Calculated properties

Q: What does r2SCAN give for H interstitial near the nitrided SiO2/4H-SiC interface on the polar (0001) and (000-1) faces (interface 1: nitrided SiO2/4H-SiC(0001), Si face, depth into amorphous SiO2: 3.5 Å, bonded neighbors: 1 O (charge +1), 1 Si (charge -1)) (remark: one site in one model; a metastable level in HSE06; its depth differs with its charge; the same calculation in HSE06 missed its lab check)?
A: The Fermi level above the 4H-SiC VBM at which charge states +1 and 0 have equal formation energy is 2.48 eV.